{"formula": "H-passivated Ge(111) (one H per top Ge atom) in which 0.8 H/nm² have been swapped for Cl", "case": "reaction H(surface) + 1/2 Cl2(g) → Cl(surface) + 1/2 H2(g), surface unit cell of 1.25 nm²", "xc": "HSE06//r2SCAN+rVV10", "remark": "r2SCAN+rVV10 missed its lab check on metals", "mean reaction energy between zero coverage and this coverage [eV]": -1.53}